DFT results

2H-MoS<sub>2</sub> (#194), V<sub>S</sub>-H<sub>i</sub> pair, 2H polytype, at the measured lattice, charge +1, C3v symmetry, atom: the defect's H, with 3 Mo as neighbours by r2SCAN => largest principal self-force constant with all other atoms frozen 4.11 eV/Å², intermediate principal value of the onsite force-constant tensor Φ<sub>ii</sub> (all other atoms clamped) 2.25 eV/Å², smallest eigenvalue of the on-site force-constant matrix with all other atoms held fixed 2.20 eV/Å², harmonic zero-point energy difference (H minus D) 47 meV
GaAs, Be<sub>Ga</sub>-Te<sub>As</sub> pair, charge 0, C3v symmetry, atom: the defect's Be, with 3 As and 1 Te as neighbours by r2SCAN => largest principal self-force constant with all other atoms frozen 7.73 eV/Å², intermediate principal value of the onsite force-constant tensor Φ<sub>ii</sub> (all other atoms clamped) 7.72 eV/Å², smallest eigenvalue of the on-site force-constant matrix with all other atoms held fixed 5.21 eV/Å²
rhombohedral LaAlO3 (R-3c), vacancy of La next to interstitial H, charge -2, C2 symmetry, atom: the defect's H, with 1 O as neighbours by r2SCAN => largest principal self-force constant with all other atoms frozen 47.2 eV/Å², intermediate principal value of the onsite force-constant tensor Φ<sub>ii</sub> (all other atoms clamped) 3.20 eV/Å², smallest eigenvalue of the on-site force-constant matrix with all other atoms held fixed 1.61 eV/Å², harmonic zero-point energy difference (H minus D) 91 meV
InP, N<sub>P</sub>-P<sub>In</sub> pair, charge 0, C3v symmetry, atom: the defect's N, with 3 In as neighbours by r2SCAN (remark: further local modes may be missing) => largest principal self-force constant with all other atoms frozen 16.9 eV/Å², intermediate principal value of the onsite force-constant tensor Φ<sub>ii</sub> (all other atoms clamped) 16.8 eV/Å², smallest eigenvalue of the on-site force-constant matrix with all other atoms held fixed 1.78 eV/Å²
monoclinic ZrO2 (P21/c), N on O's site next to Ta on Zr's site, charge -1, at a 4-fold site of O, C1 symmetry, atom: the defect's N, with 1 Ta, 3 Zr and 1 O as neighbours by r2SCAN => largest principal self-force constant with all other atoms frozen 21.1 eV/Å², intermediate principal value of the onsite force-constant tensor Φ<sub>ii</sub> (all other atoms clamped) 14.5 eV/Å², smallest eigenvalue of the on-site force-constant matrix with all other atoms held fixed 11.7 eV/Å²
polar orthorhombic HfO<sub>2</sub> (#29), N<sub>O</sub>-Si<sub>Hf</sub> pair, charge +1, at a 3-fold site of O, C1 symmetry, atom: the defect's Si, with 3 O and 1 N as neighbours by r2SCAN => largest principal self-force constant with all other atoms frozen 44.5 eV/Å², intermediate principal value of the onsite force-constant tensor Φ<sub>ii</sub> (all other atoms clamped) 36.8 eV/Å², smallest eigenvalue of the on-site force-constant matrix with all other atoms held fixed 25.1 eV/Å²
MgO, N<sub>O</sub>-N<sub>O</sub> pair, charge +2, D2h symmetry, atom: one of the defect's two N, with 1 N and 4 Mg as neighbours by r2SCAN => largest principal self-force constant with all other atoms frozen 45.4 eV/Å², intermediate principal value of the onsite force-constant tensor Φ<sub>ii</sub> (all other atoms clamped) 18.9 eV/Å², smallest eigenvalue of the on-site force-constant matrix with all other atoms held fixed 7.68 eV/Å²
4H-SiC, N<sub>C</sub>-N<sub>i</sub> pair, 4H polytype, charge +1, Cs symmetry, atom: the defect's N nearest to C, with 1 C and 2 Si as neighbours by r2SCAN => largest principal self-force constant with all other atoms frozen 48.2 eV/Å², intermediate principal value of the onsite force-constant tensor Φ<sub>ii</sub> (all other atoms clamped) 47.6 eV/Å², smallest eigenvalue of the on-site force-constant matrix with all other atoms held fixed 5.92 eV/Å²
diamond-cubic Ge (Fd-3m), C on Ge's site next to interstitial F, at the measured lattice, charge -1, C2v symmetry, atom: the defect's F, with 4 Ge and 1 C as neighbours by r2SCAN (remark: the cell may be too small) => largest principal self-force constant with all other atoms frozen 4.08 eV/Å², intermediate principal value of the onsite force-constant tensor Φ<sub>ii</sub> (all other atoms clamped) 3.95 eV/Å², smallest eigenvalue of the on-site force-constant matrix with all other atoms held fixed 3.60 eV/Å²